According to r2SCAN, Ca4Ni3(CN)2C [C2/m] has a C44 of 29.6 GPa, a C55 of 73.0 GPa, a C66 of 19.8 GPa, a C15 of -32.4 GPa, a C25 of 7.9 GPa and a C35 of -10.7 GPa.
At the r2SCAN level, Cu3Au2Zn4 [C2/m] shows a C44 of 60.1 GPa, a C55 of 31.6 GPa, a C66 of 59.4 GPa, a C15 of 22.2 GPa, a C25 of -3.6 GPa and a C35 of -17.8 GPa.